Calculated properties

sublimation In2(C5H9O2)2(C4H9)4(s) → In2(C5H9O2)2(C4H9)4(g) (C5H9O2 has SMILES [O-]CC1CCCO1, C4H9 has SMILES [CH2-]C(C)C), P-1 molecular crystal, 1 f.u. per primitive unit cell, hypothetical packing using the Al analogue as template / rev-vdW-DF2 (remark: this method missed its lab check on differences between like compounds; probably too high, as the crystal has no thermal expansion or disorder) / molar sublimation entropy Δ_subS_m(298 K, 1 bar): 296 J/(mol K)